r²SCAN predicts that H_i near the a-SiO2/a-InGaZnO4 interface (on the a-InGaZnO4 side, 1.9 Å from interface 2, bonds to O: 1 at charge +1, 1 at charge -1) (remark: one site in one model; a metastable level in HSE06; the glass itself may hold the carrier; the H stays a proton, with its electrons on the stack's own atoms; the same calculation in HSE06 missed its lab check) has a transition level above valence band of amorphous InGaZnO4 (0/-1) of 1.38 eV.

HSE06 gives tin substituting for gallium together with added hydrogen near the amorphous HfO2/amorphous InGaZnO4 interface (6.2 angstroms inside the InGaZnO4 (amorphous) from interface 1) (remark: one site in one model; one charge is only metastable; the glass itself may hold the carrier; this method missed its lab check) a transition level above valence band of amorphous InGaZnO4 (+2/+1) of 3.53 eV and a transition level above valence band of amorphous InGaZnO4 (+2/0) of 2.93 eV.